Within r²SCAN, CaMg2PtSr4 (space group Fmmm) (spin-restricted) is found to have a cell volume per atom of 37.7 Å³/atom.

alpha-lead dioxide (space group Pbcn) was studied in r²SCAN, where its magnetic moment per atom equals 0.00 μ_B/atom.

half-Heusler BiPtSc was studied in r²SCAN, where its calculated bandgap equals 0.00 eV.

Within r²SCAN, LiMnSi (space group P4/nmm) is found to have a mass density of 3.21 g cm⁻³, a decomposition energy (negative if stable) of 148 meV atom⁻¹, a crystal binding energy relative to isolated atoms of 3.34 eV/atom and a total DOS at the Fermi energy of 0.27 per eV per atom.

F7FeNiRb (space group Pc) was studied in r²SCAN+U, where its E_f equals -2.44 eV/atom.

Na7Mn2Cl9F2 (space group C2/m) was studied in r²SCAN+U, where its E_f equals -2.12 eV/atom.

In7NbS2 (space group P-6m2) was studied in r²SCAN+rVV10, where its cell volume per atom equals 23.8 Å³/atom.

thorium oxysulfide (space group P4/nmm) was studied in r²SCAN+rVV10, where its proportion of oxygen p states at the valence band edge equals 14 %.

Within r²SCAN, the (110) surface of alpha-MoSi2 (space group I4/mmm) is found to have a WF of 4.09 eV. Measurements on MoSi2 (I4/mmm) find a work function of 4.73 eV.

Within r²SCAN, Br5CsK4 (space group Immm) is found to have a magnetic moment per atom of 0.00 μ_B/atom.

Within r²SCAN+rVV10, Br4Mg2Na3P (space group R-3m) is found to have a calculated bandgap of 2.99 eV.

MoOsTa2 (space group Fm-3m) was studied in r²SCAN, where its E_f equals -0.45 eV/atom.

AsBHf6Sn (space group P-6) was studied in r²SCAN, where its mass density equals 12.46 g cm⁻³, its decomposition energy (negative if stable) equals 8 meV atom⁻¹, its crystal binding energy relative to isolated atoms equals 6.24 eV/atom and its total DOS at the Fermi energy equals 0.31 per eV per atom.

IOsTh (space group P4/nmm) was studied in r²SCAN+rVV10, where its cell volume per atom equals 29.2 Å³/atom.

BaNiO2 (space group Fdd2) was studied in r²SCAN, where its magnetic moment per atom equals 0.00 μ_B/atom.

Within r²SCAN, K2O6TcU (space group P-1) is found to have a magnetic moment per atom of 0.00 μ_B/atom.

BaSn3Sr2Zn3 (space group P-6m2) was studied in r²SCAN, where its mass density equals 5.39 g cm⁻³, its decomposition energy (negative if stable) equals 29 meV atom⁻¹, its crystal binding energy relative to isolated atoms equals 2.80 eV/atom and its total DOS at the Fermi energy equals 0.39 per eV per atom.

silver zinc tin sulfide (space group I-42m) was studied in r²SCAN+rVV10, where its cell volume per atom equals 22.6 Å³/atom.

Within r²SCAN+rVV10, V3TeBr7 (space group P3m1) is found to have a mass density of 4.84 g cm⁻³, a decomposition energy (negative if stable) of 71 meV atom⁻¹ and a crystal binding energy relative to isolated atoms of 3.57 eV/atom.

HHfLuO3 (space group Pc) was studied in r²SCAN, where its E_f equals -3.08 eV/atom.

Within r²SCAN+U, NaMn4O8 (space group C2/m) is found to have a calculated bandgap of 0.46 eV.

KLaO6Ti2 (space group P4/mmm) was studied in G0W0 from r²SCAN, where its calculated difference between the direct and fundamental G0W0 band gaps without excitonic effects equals 0.28 eV.

Within HSE06, AlGaO3 (space group P6_3/mmc) is found to have a cell volume per atom of 9.5 Å³/atom.

Within r²SCAN, BMgRh6Ti (space group F-43m) (spin-restricted) is found to have a mass density of 9.58 g cm⁻³, a crystal binding energy relative to isolated atoms of 5.58 eV/atom and a total DOS at the Fermi energy of 0.558 per eV per atom.

Within HSE06, Br3CsTc (space group Pm-3m) is found to have a calculated Eg^dir of 2.80 eV.

Within r²SCAN+U+rVV10, Na3Cu2V3F22 (space group P-1) is found to have a cell volume per atom of 12.5 Å³/atom.

Cu2MoSe4 (space group I-42m) was studied in HSE06, where its calculated Eg^dir equals 1.78 eV.

Within HSE06, cesium metatitanate (space group Cmcm) is found to have a cell volume per atom of 23.6 Å³/atom.

Within HSE06, Zr2NiP2 (space group P63/mmc) is found to have a calculated bandgap of 0.00 eV.

Within r²SCAN+U+rVV10, AgBr2FeO (space group Pca2_1) is found to have a maximum local magnetic moment of 3.72 μ_B, a saturation magnetisation μ_0M_s of 0.00 T and an energy of the lowest non-ferromagnetic order relative to the ferromagnetic state of -176.2 meV per magnetic atom.

Within PBE, LaAuSn (space group F-43m) (no spin) is found to have a cell volume per atom of 28.6 Å³/atom.

AsCaK (space group F-43m) was studied in r²SCAN+rVV10, where its magnetic moment per atom equals 0.00 μ_B/atom.